Relaxed structures from a DFT study of these cases, among others:
- the reaction 1/2 S2(g) → S(surface) on initially bare Ge(100), with buckled dimers (p(2×2)), after adsorbing 0.8 S per nm²
- the reaction S(g) → S(surface) on initially bare Ge(100), with buckled dimers (p(2×2)), after adsorbing 0.8 S per nm²
- the reaction H2S(g) → S(surface) + H2(g) on initially bare Ge(100), with buckled dimers (p(2×2)), after adsorbing 0.8 S per nm²
- the removal of one surface atom as Ge(g) on initially bare Ge(100), with buckled dimers (p(2×2)), after adsorbing 0.8 S per nm²
- the removal of one surface atom as GeS(g) on initially bare Ge(100), with buckled dimers (p(2×2)), after adsorbing 0.8 S per nm²
- the removal of one surface atom as Ge(g) on bare Ge(100), with buckled dimers (p(2×2))
- the reaction 1/2 S2(g) → S(surface) on initially bare Ge(100), with buckled dimers (p(2×2)), after adsorbing 1.6 S per nm²
- the reaction S(g) → S(surface) on initially bare Ge(100), with buckled dimers (p(2×2)), after adsorbing 1.6 S per nm²

They can include metastable forms and reference structures, such as a clean host or a free molecule. Learned potentials proposed many of the starting structures, and made any amorphous part.

The surface at one coverage (Ge56H16S), relaxed in r2SCAN+rVV10 with the first 32 atoms held:
73
Lattice="11.3135 0 0 0 11.3135 0 0 0 29" pbc="T T F"
H 3.683 0.842 2.007
H 9.322 0.855 2
H 4.815 1.974 2.007
H 10.459 1.992 2
H 0.855 3.665 2
H 6.498 3.683 2.007
H 1.992 4.802 2
H 7.63 4.815 2.007
H 3.665 6.511 2
H 9.34 6.498 2.007
H 4.802 7.649 2
H 10.472 7.63 2.007
H 0.842 9.34 2.007
H 6.511 9.322 2
H 1.974 10.472 2.007
H 7.649 10.459 2
Ge 2.828 0 2.938
Ge 8.485 0 2.938
Ge 0 2.828 2.938
Ge 5.657 2.828 2.938
Ge 2.828 5.657 2.938
Ge 8.485 5.657 2.938
Ge 0 8.485 2.938
Ge 5.657 8.485 2.938
Ge 1.414 1.414 4.353
Ge 7.071 1.414 4.353
Ge 4.243 4.243 4.353
Ge 9.899 4.243 4.353
Ge 1.414 7.071 4.353
Ge 7.071 7.071 4.353
Ge 4.243 9.899 4.353
Ge 9.899 9.899 4.353
Ge 0.008 5.643 5.748
Ge 5.67 11.305 5.748
Ge 11.31 0.004 5.775
Ge 8.531 2.782 5.768
Ge 2.791 2.867 5.751
Ge 5.649 5.665 5.767
Ge 2.85 8.464 5.773
Ge 8.446 8.522 5.751
Ge 4.233 1.435 7.064
Ge 7.095 4.22 7.093
Ge 9.88 7.081 7.064
Ge 1.427 9.888 7.141
Ge 1.387 4.254 7.242
Ge 7.059 9.926 7.241
Ge 9.922 1.391 7.28
Ge 4.249 7.064 7.254
Ge 2.834 0.058 8.483
Ge 5.647 2.828 8.465
Ge 8.487 5.668 8.466
Ge 11.256 8.481 8.481
Ge 0.015 2.836 8.731
Ge 2.835 5.634 8.693
Ge 5.68 8.478 8.693
Ge 8.476 11.298 8.731
Ge 1.323 7.075 10.028
Ge 4.237 9.986 10.032
Ge 1.6 1.482 10.073
Ge 7.112 1.581 10.056
Ge 4.207 4.091 10.063
Ge 9.729 4.197 10.059
Ge 7.222 7.106 10.064
Ge 9.832 9.714 10.072
Ge 6.354 4.959 10.828
Ge 4.972 0.813 10.911
Ge 10.497 6.338 10.912
Ge 2.17 9.14 11.014
Ge 0.451 10.862 11.052
Ge 3.236 2.452 11.729
Ge 8.039 3.271 11.676
Ge 8.861 8.078 11.728
S 1.367 9.945 12.95

A gas (GeS), relaxed in r2SCAN+rVV10:
2
GeS
Ge 0 0.007 -1.005
S 0 -0.007 1.005

The surface at one coverage (Ge56H16S2), relaxed in r2SCAN+rVV10 with the first 32 atoms held:
74
Lattice="11.3135 0 0 0 11.3135 0 0 0 29" pbc="T T F"
H 3.683 0.842 2.007
H 9.322 0.855 2
H 4.815 1.974 2.007
H 10.459 1.992 2
H 0.855 3.665 2
H 6.498 3.683 2.007
H 1.992 4.802 2
H 7.63 4.815 2.007
H 3.665 6.511 2
H 9.34 6.498 2.007
H 4.802 7.649 2
H 10.472 7.63 2.007
H 0.842 9.34 2.007
H 6.511 9.322 2
H 1.974 10.472 2.007
H 7.649 10.459 2
Ge 2.828 0 2.938
Ge 8.485 0 2.938
Ge 0 2.828 2.938
Ge 5.657 2.828 2.938
Ge 2.828 5.657 2.938
Ge 8.485 5.657 2.938
Ge 0 8.485 2.938
Ge 5.657 8.485 2.938
Ge 1.414 1.414 4.353
Ge 7.071 1.414 4.353
Ge 4.243 4.243 4.353
Ge 9.899 4.243 4.353
Ge 1.414 7.071 4.353
Ge 7.071 7.071 4.353
Ge 4.243 9.899 4.353
Ge 9.899 9.899 4.353
Ge 11.294 0.013 5.764
Ge 8.523 2.805 5.769
Ge 2.786 2.866 5.757
Ge 0.019 5.618 5.753
Ge 5.649 5.678 5.767
Ge 2.876 8.451 5.76
Ge 8.455 8.514 5.753
Ge 5.658 11.305 5.759
Ge 4.198 1.419 7.084
Ge 7.084 4.239 7.109
Ge 9.891 7.056 7.058
Ge 1.449 9.897 7.074
Ge 7.057 9.907 7.234
Ge 9.918 1.422 7.271
Ge 1.396 4.242 7.276
Ge 4.263 7.059 7.275
Ge 5.637 2.817 8.445
Ge 0.04 8.43 8.389
Ge 2.779 0.042 8.488
Ge 8.488 5.69 8.505
Ge 2.843 5.635 8.721
Ge 5.652 8.529 8.728
Ge 8.469 11.308 8.682
Ge 0.038 2.794 8.772
Ge 10.009 9.797 9.849
Ge 7.007 1.538 9.991
Ge 1.532 7.277 10.041
Ge 4.064 9.962 9.997
Ge 4.214 4.043 10.064
Ge 9.728 4.181 10.071
Ge 7.158 7.1 10.106
Ge 1.556 1.368 10.166
Ge 6.345 4.917 10.858
Ge 10.747 6.286 10.853
S 5.238 0.41 11.131
Ge 0.547 10.637 11.196
Ge 9.073 8.095 11.334
Ge 3.482 2.173 11.669
Ge 7.997 3.194 11.674
Ge 2.458 8.961 11.722
S 10.718 10.836 13.22
Ge 9.159 9.351 13.597

The surface at one coverage (Ge56H16S4), relaxed in r2SCAN+rVV10 with the first 32 atoms held:
76
Lattice="11.3135 0 0 0 11.3135 0 0 0 29" pbc="T T F"
H 3.683 0.842 2.007
H 9.322 0.855 2
H 4.815 1.974 2.007
H 10.459 1.992 2
H 0.855 3.665 2
H 6.498 3.683 2.007
H 1.992 4.802 2
H 7.63 4.815 2.007
H 3.665 6.511 2
H 9.34 6.498 2.007
H 4.802 7.649 2
H 10.472 7.63 2.007
H 0.842 9.34 2.007
H 6.511 9.322 2
H 1.974 10.472 2.007
H 7.649 10.459 2
Ge 2.828 0 2.938
Ge 8.485 0 2.938
Ge 0 2.828 2.938
Ge 5.657 2.828 2.938
Ge 2.828 5.657 2.938
Ge 8.485 5.657 2.938
Ge 0 8.485 2.938
Ge 5.657 8.485 2.938
Ge 1.414 1.414 4.353
Ge 7.071 1.414 4.353
Ge 4.243 4.243 4.353
Ge 9.899 4.243 4.353
Ge 1.414 7.071 4.353
Ge 7.071 7.071 4.353
Ge 4.243 9.899 4.353
Ge 9.899 9.899 4.353
Ge 8.494 2.82 5.753
Ge 2.791 2.866 5.767
Ge 0.016 5.641 5.765
Ge 5.665 5.648 5.757
Ge 2.837 8.476 5.753
Ge 8.447 8.523 5.767
Ge 0.008 11.305 5.757
Ge 5.672 11.298 5.765
Ge 4.23 1.427 7.09
Ge 9.887 7.084 7.09
Ge 9.909 1.404 7.164
Ge 7.083 4.231 7.155
Ge 4.253 7.061 7.164
Ge 1.426 9.888 7.155
Ge 1.402 4.255 7.272
Ge 7.059 9.911 7.272
Ge 5.662 2.771 8.521
Ge 8.543 5.653 8.52
Ge 0.005 8.428 8.521
Ge 2.887 11.309 8.52
Ge 8.505 0.067 8.658
Ge 11.247 2.809 8.659
Ge 2.848 5.724 8.658
Ge 5.59 8.465 8.659
Ge 1.427 1.367 9.978
Ge 4.287 4.228 9.979
Ge 7.084 7.024 9.978
Ge 9.943 9.885 9.979
Ge 7.132 1.557 10.07
Ge 9.755 4.181 10.07
Ge 1.475 7.214 10.07
Ge 4.098 9.838 10.07
Ge 6.426 4.884 10.943
Ge 0.77 10.54 10.943
Ge 2.881 2.773 11.347
Ge 0.012 5.643 11.254
Ge 8.538 8.43 11.347
Ge 5.669 11.3 11.254
Ge 8.12 3.192 11.735
Ge 2.463 8.849 11.735
S 1.451 4.205 12.543
S 7.108 9.862 12.543
S 4.265 1.395 12.607
S 9.922 7.051 12.607

The surface at one coverage (Ge56H16S8), relaxed in r2SCAN+rVV10 with the first 32 atoms held:
80
Lattice="11.3135 0 0 0 11.3135 0 0 0 29" pbc="T T F"
H 3.683 0.842 2.007
H 9.322 0.855 2
H 4.815 1.974 2.007
H 10.459 1.992 2
H 0.855 3.665 2
H 6.498 3.683 2.007
H 1.992 4.802 2
H 7.63 4.815 2.007
H 3.665 6.511 2
H 9.34 6.498 2.007
H 4.802 7.649 2
H 10.472 7.63 2.007
H 0.842 9.34 2.007
H 6.511 9.322 2
H 1.974 10.472 2.007
H 7.649 10.459 2
Ge 2.828 0 2.938
Ge 8.485 0 2.938
Ge 0 2.828 2.938
Ge 5.657 2.828 2.938
Ge 2.828 5.657 2.938
Ge 8.485 5.657 2.938
Ge 0 8.485 2.938
Ge 5.657 8.485 2.938
Ge 1.414 1.414 4.353
Ge 7.071 1.414 4.353
Ge 4.243 4.243 4.353
Ge 9.899 4.243 4.353
Ge 1.414 7.071 4.353
Ge 7.071 7.071 4.353
Ge 4.243 9.899 4.353
Ge 9.899 9.899 4.353
Ge 2.794 2.835 5.745
Ge 5.651 0.014 5.752
Ge 8.494 2.813 5.761
Ge 0.006 5.636 5.759
Ge 5.658 5.683 5.754
Ge 2.834 8.485 5.762
Ge 8.494 8.486 5.767
Ge 0.009 11.302 5.786
Ge 4.194 1.413 7.13
Ge 7.106 4.284 7.127
Ge 9.899 1.404 7.208
Ge 1.38 4.198 7.202
Ge 4.248 7.09 7.188
Ge 9.922 7.057 7.16
Ge 1.426 9.87 7.205
Ge 7.087 9.939 7.16
Ge 5.569 2.935 8.43
Ge 2.779 5.676 8.546
Ge 8.569 5.607 8.595
Ge 0.039 8.407 8.615
Ge 5.694 8.551 8.578
Ge 2.854 11.293 8.61
Ge 8.465 0.02 8.657
Ge 11.263 2.788 8.687
Ge 6.95 1.592 9.855
Ge 4.203 4.29 9.933
Ge 7.187 7.139 9.896
Ge 9.828 9.73 10.014
Ge 1.39 1.31 10.052
Ge 1.333 6.887 10.079
Ge 4.322 9.941 10.067
Ge 10.08 4.391 10.161
Ge 8.168 3.223 11.235
Ge 5.62 5.809 11.268
Ge 2.915 8.343 11.258
S 8.605 8.274 11.256
Ge 5.498 0.389 11.408
Ge 2.795 2.846 11.351
Ge 0.203 10.89 11.474
Ge 0.063 5.684 11.934
Ge 8.633 1.19 12.627
S 6.913 4.493 12.631
S 4.356 7.155 12.613
S 4.13 1.596 12.706
S 1.544 4.038 12.732
S 1.575 9.546 12.681
S 7.091 10.991 12.933
S 10.572 0.481 13.368

The surface at one coverage (Ge56H16S12), relaxed in r2SCAN+rVV10 with the first 32 atoms held:
84
Lattice="11.3135 0 0 0 11.3135 0 0 0 29" pbc="T T F"
H 3.683 0.842 2.007
H 9.322 0.855 2
H 4.815 1.974 2.007
H 10.459 1.992 2
H 0.855 3.665 2
H 6.498 3.683 2.007
H 1.992 4.802 2
H 7.63 4.815 2.007
H 3.665 6.511 2
H 9.34 6.498 2.007
H 4.802 7.649 2
H 10.472 7.63 2.007
H 0.842 9.34 2.007
H 6.511 9.322 2
H 1.974 10.472 2.007
H 7.649 10.459 2
Ge 2.828 0 2.938
Ge 8.485 0 2.938
Ge 0 2.828 2.938
Ge 5.657 2.828 2.938
Ge 2.828 5.657 2.938
Ge 8.485 5.657 2.938
Ge 0 8.485 2.938
Ge 5.657 8.485 2.938
Ge 1.414 1.414 4.353
Ge 7.071 1.414 4.353
Ge 4.243 4.243 4.353
Ge 9.899 4.243 4.353
Ge 1.414 7.071 4.353
Ge 7.071 7.071 4.353
Ge 4.243 9.899 4.353
Ge 9.899 9.899 4.353
Ge 5.711 5.622 5.75
Ge 2.827 8.496 5.718
Ge 11.297 0.026 5.752
Ge 2.828 2.825 5.79
Ge 8.506 2.812 5.793
Ge 0.001 5.646 5.753
Ge 8.454 8.486 5.761
Ge 5.661 11.309 5.761
Ge 9.84 7.027 7.136
Ge 4.273 7.079 7.051
Ge 1.434 9.938 7.105
Ge 4.278 1.402 7.196
Ge 9.922 1.41 7.247
Ge 1.381 4.239 7.196
Ge 7.12 4.244 7.236
Ge 7.039 9.884 7.201
Ge 11.258 8.519 8.394
Ge 2.903 5.693 8.467
Ge 2.79 0.031 8.587
Ge 5.705 2.805 8.634
Ge 5.516 8.505 8.56
Ge 8.456 11.278 8.627
Ge 11.209 2.964 8.699
Ge 8.448 5.737 8.715
Ge 1.453 7.199 9.727
Ge 10.045 9.931 9.929
Ge 1.511 1.6 9.973
Ge 4.304 4.324 9.958
Ge 6.791 7.045 10.012
Ge 4.081 9.839 10.041
Ge 7.101 1.362 10.094
Ge 9.739 4.366 10.342
S 0.642 5.32 10.749
Ge 0.165 0.073 11.243
S 5.672 5.533 11.23
Ge 5.524 11.296 11.351
Ge 3.076 2.803 11.476
Ge 2.453 8.578 11.479
Ge 8.714 2.464 11.652
S 9.708 8.593 11.689
Ge 7.536 8.282 12.016
S 10.111 1.06 12.705
S 4.425 1.435 12.665
S 1.341 10.101 12.672
Ge 9.027 5.445 12.774
Ge 1.256 5.559 12.937
S 6.485 10.039 12.937
S 2.96 7.027 13.027
S 2.071 3.536 13.363
S 7.941 3.528 13.412
S 7.556 6.913 13.742
S 10.825 5.989 14.169

The surface at one coverage (Ge56H16S16), relaxed in r2SCAN+rVV10 with the first 32 atoms held:
88
Lattice="11.3135 0 0 0 11.3135 0 0 0 29" pbc="T T F"
H 3.683 0.842 2.007
H 9.322 0.855 2
H 4.815 1.974 2.007
H 10.459 1.992 2
H 0.855 3.665 2
H 6.498 3.683 2.007
H 1.992 4.802 2
H 7.63 4.815 2.007
H 3.665 6.511 2
H 9.34 6.498 2.007
H 4.802 7.649 2
H 10.472 7.63 2.007
H 0.842 9.34 2.007
H 6.511 9.322 2
H 1.974 10.472 2.007
H 7.649 10.459 2
Ge 2.828 0 2.938
Ge 8.485 0 2.938
Ge 0 2.828 2.938
Ge 5.657 2.828 2.938
Ge 2.828 5.657 2.938
Ge 8.485 5.657 2.938
Ge 0 8.485 2.938
Ge 5.657 8.485 2.938
Ge 1.414 1.414 4.353
Ge 7.071 1.414 4.353
Ge 4.243 4.243 4.353
Ge 9.899 4.243 4.353
Ge 1.414 7.071 4.353
Ge 7.071 7.071 4.353
Ge 4.243 9.899 4.353
Ge 9.899 9.899 4.353
Ge 5.615 0.022 5.714
Ge 0.019 5.621 5.722
Ge 8.459 8.509 5.716
Ge 2.821 2.829 5.761
Ge 8.486 2.843 5.791
Ge 5.642 5.679 5.78
Ge 2.859 8.467 5.805
Ge 0.038 11.297 5.77
Ge 9.906 7.065 7.022
Ge 6.998 9.915 7.079
Ge 4.236 1.413 7.166
Ge 9.937 1.399 7.163
Ge 1.386 4.205 7.187
Ge 7.059 4.295 7.203
Ge 1.459 9.897 7.229
Ge 4.272 7.069 7.291
Ge 8.444 11.302 8.445
Ge 8.555 5.73 8.53
Ge 11.254 8.442 8.492
Ge 5.657 2.822 8.574
Ge 2.76 5.627 8.618
Ge 0.028 2.745 8.661
Ge 5.78 8.502 8.675
Ge 2.911 11.301 8.668
Ge 9.417 9.483 9.721
Ge 7.16 1.463 9.929
Ge 9.986 4.332 9.923
Ge 7.737 7.603 9.908
Ge 4.036 4.032 9.969
Ge 1.192 6.967 9.967
Ge 1.532 1.38 10.132
Ge 4.601 10.127 10.075
S 5.967 0.148 11.286
Ge 8.346 3.165 11.345
S 4.86 5.595 11.317
S 11.217 5.652 11.259
S 2.831 2.728 11.365
Ge 1.813 8.685 11.642
S 9.758 10.582 11.634
Ge 0.653 10.906 11.731
S 3.968 9.1 11.949
Ge 6.886 5.072 12.108
S 7.768 7.127 12.095
S 9.185 2.53 13.258
S 1.274 7.762 13.584
S 0.879 0.063 13.938
S 6.481 4.662 14.329
S 9.206 9.163 14.448
Ge 7.194 2.222 14.546
Ge 0.118 9.384 14.604
S 10.152 5.614 14.727
Ge 8.322 4.915 15.736
Ge 9.696 7.513 15.857
S 8.194 2.925 16.581
S 0.213 8.531 16.693
S 8.035 6.692 17.086
